| formula | space group | system | theory | remark | result |
|---|---|---|---|---|---|
| tetragonal Mn2Ni9Sb | P4/mmm | tin on the antimony site, 1 in 4 | DFT (r2SCAN) | - | DOS near EF (about ±0.4 eV) 0.590 states/eV per atom; spin polarization near the Fermi level -28.58 %; total spin magnetic moment of the cell 47.69 μ_B; highest spin moment of any atom 3.647 μ_B |
| (11-20) rhombohedral CoPt3Ni3 surface | R3m | 6.6 Å film | GAM | doubtful: it includes the strain energy of another functional's geometry | surface formation energy 1.86 J/m^2 |
| Ba2Ag2CoO2Se2 | I4/mmm | (100) surface, 8.1 Å film | DFT (PBEsol) | - | magnetic moment per atom 0.25 Bohr magnetons per atom |
| (1 1 0) cubic MnCu2Ga surface | Fm-3m | 4.1 Å film | PBEsol+SOC | - | magnetic moment per atom 1.05 Bohr magnetons per atom |